{"formula": "orthorhombic barium iron sulfide Ba3FeS5", "sg": "Pnma, No. 62", "case": "temperature: 300 K", "xc": "r²SCAN+rVV10", "remark": "metallic, and in good metals electrons carry most of the heat; the lattice part leaves out scattering by electrons, so may be too high", "a-axis lattice thermal conductivity [W/(m·K)]": 0.56, "κL,b [W/(m·K)]": 0.75, "κL,c [W/(m·K)]": 0.50}
{"formula": "monoclinic Cu(OH)F", "sg": "P21/c, No. 14", "case": "temperature: 300 K", "xc": "r²SCAN+rVV10", "phonon thermal conductivity [W/(m·K)]": 7.6, "lattice thermal conductivity κ_pure of isotopically pure material [W/(m·K)]": 7.7, "κph with boundary scattering for 100 nm grains [W/(m·K)]": 5.4, "lattice thermal diffusivity [mm²/s]": 2.7, "isochoric heat capacity per unit volume [MJ/(m³ K)]": 2.81, "mode-heat-capacity-weighted average anharmonic linewidth as a percentage of frequency": 2.1}
{"formula": "monoclinic La3Si2O8Cl", "sg": "C2/c, No. 15", "case": "temperature: 600 K", "xc": "r2SCAN", "phonon thermal conductivity [W/(m·K)]": 1.1, "lattice thermal conductivity κ_pure of isotopically pure material [W/(m·K)]": 1.1, "κph with boundary scattering for 100 nm grains [W/(m·K)]": 1.0, "lattice thermal diffusivity [mm²/s]": 0.43, "isochoric heat capacity per unit volume [MJ/(m³ K)]": 2.53, "mode-heat-capacity-weighted average anharmonic linewidth as a percentage of frequency": 7.6}
{"formula": "orthorhombic Sc4BCl6", "sg": "Pbam, No. 55", "case": "temperature: 600 K", "xc": "r2SCAN", "remark": "metallic, and in good metals electrons carry most of the heat; the lattice part leaves out scattering by electrons, so may be too high", "a-axis lattice thermal conductivity [W/(m·K)]": 1.1, "κL,b [W/(m·K)]": 1.1, "κL,c [W/(m·K)]": 4.6}
{"formula": "cubic Hf-Au-Al compound HfAuAl", "sg": "F-43m, No. 216", "case": "temperature: 600 K", "xc": "r2SCAN", "phonon thermal conductivity [W/(m·K)]": 13, "lattice thermal conductivity κ_pure of isotopically pure material [W/(m·K)]": 14, "κph with boundary scattering for 100 nm grains [W/(m·K)]": 6.9, "lattice thermal diffusivity [mm²/s]": 6.7, "isochoric heat capacity per unit volume [MJ/(m³ K)]": 2.00, "mode-heat-capacity-weighted average anharmonic linewidth as a percentage of frequency": 0.58}
{"formula": "tetragonal AgMgPO4", "sg": "I-4, No. 82", "case": "temperature: 300 K", "xc": "r2SCAN", "a-axis lattice thermal conductivity [W/(m·K)]": 2.1, "κL,b [W/(m·K)]": 2.1, "κL,c [W/(m·K)]": 1.8}
{"formula": "monoclinic CaBiO2Cl", "sg": "P21/m, No. 11", "case": "temperature: 600 K", "xc": "r2SCAN", "phonon thermal conductivity [W/(m·K)]": 1.6, "lattice thermal conductivity κ_pure of isotopically pure material [W/(m·K)]": 1.7, "κph with boundary scattering for 100 nm grains [W/(m·K)]": 1.4, "lattice thermal diffusivity [mm²/s]": 0.82, "isochoric heat capacity per unit volume [MJ/(m³ K)]": 2.01, "mode-heat-capacity-weighted average anharmonic linewidth as a percentage of frequency": 7.8}
{"formula": "cubic lanthanum yttrium oxide La3YO6", "sg": "Ia-3, No. 206", "case": "temperature: 600 K", "xc": "r2SCAN", "phonon thermal conductivity [W/(m·K)]": 3.3, "lattice thermal conductivity κ_pure of isotopically pure material [W/(m·K)]": 3.3, "κph with boundary scattering for 100 nm grains [W/(m·K)]": 2.5, "lattice thermal diffusivity [mm²/s]": 1.5, "isochoric heat capacity per unit volume [MJ/(m³ K)]": 2.27, "mode-heat-capacity-weighted average anharmonic linewidth as a percentage of frequency": 4.9}